Task: estimate the optB88-vdW result for B5P6Sb in No. 38.
Answer: theoretical band gap 0.00 eV

Task: estimate the PBEsol result for GaIn2O6Sc in No. 146.
Answer: volume 11.6 Å³ per atom